Calculated properties

Compound  Space group  System  Functional  Calculated E<sub>gap</sub> [eV]  observed
TlLaTe<sub>2</sub>  No. 225  -  HSE06 with spin-orbit coupling  0.89  -
Ca<sub>4</sub>HfSi<sub>4</sub>O<sub>14</sub>·5H<sub>2</sub>O  No. 1  -  DFT-HSE06  6.22  -
TiGeMoO<sub>6</sub>  No. 2  -  r²SCAN+U  1.46  -
La2GaP  Cmcm  -  r²SCANh  0.00  -
BaBi2O6  P-31m  -  DFT-HSE06  2.81  optical gap = 1.93 eV (diffuse reflectance)
Zn<sub>7</sub>FeGaO<sub>10</sub>  No. 160  -  r²SCAN+U  1.43  -
Th<sub>14</sub>Hf<sub>7</sub>TiO<sub>44</sub>  No. 1  -  DFT-HSE06  5.10  -
Eu<sub>3</sub>Cu<sub>2</sub>Se<sub>4</sub>  No. 166  -  DFT-HSE06  1.09  -
SrZrNSF  P4/nmm  -  DFT-r2SCAN  1.90  -
Pd<sub>14</sub>Au<sub>8</sub>Hg<sub>20</sub>Cd<sub>19</sub>S<sub>14</sub>  No. 115  -  DFT-HSE06  0.00  -
CuZnGaS3  P21  -  DFT-HSE06  2.48  -
SrLa<sub>2</sub>ZnO<sub>5</sub>  No. 14  -  DFT-r2SCAN  4.43  -
PbBiIrSe<sub>4</sub>Br  No. 12  no spin  r²SCAN+rVV10  0.00  -
MgSn<sub>5</sub>N<sub>4</sub>  No. 187  -  r²SCAN+rVV10  0.00  -
Na15Co7O(CO3)14  P-1  -  r²SCAN+U  2.04  -
CaIr3  Pc  -  DFT-r2SCAN  0.00  -